Computed values

amorphous SiO2 surface bearing 4.1 OH groups per nm², reaction O-H* + Hf(NMe2)4 → O-Hf(NMe2)3* + HNMe2 (Hf(NMe2)4 = tetrakis(dimethylamido)hafnium) at a full inhibitor layer of acetic acid (bound by AcOH + OH* → C2H3O2* + H2O; 3.4 per nm²), 1.45 nm² periodic slab model by ωB97M-V//r²SCAN+rVV10 (remark: not checked against measurements; from a constrained structure, not a true saddle; one patch of a glass that a learned potential made; the slab has a lower form) → transition-state energy (relative to the separated reactants) -0.01 eV, activation barrier (from the adsorbed state) 1.17 eV